Task: estimate the r2SCAN meta-GGA result for an O atom (bonded to 1 Ga and 3 Zn; 3.83 Å from the defect) at interstitial H (charge -1; as a hydroxyl; nearest metals Ga at 2.5 Å, Ga at 2.5 Å, Ga at 2.8 Å, Ga at 2.9 Å and In at 3.0 Å) in amorphous InGaZnO4 (remark: not checked against measurements; a learned potential made the glass; metals trap two of the electrons, and in HSE06 such forms are almost never as stable as charge +1; includes a lasting rearrangement of the glass; without the cell's charged background, about 0.2 eV higher per unit of positive charge; with the core hole its sign may differ).
Answer: O 1s binding energy shift in the initial-state approximation, relative to the O mean in the pristine film 0.56 eV and initial-state ΔBE(O 1s) vs. the same atom without the defect -0.44 eV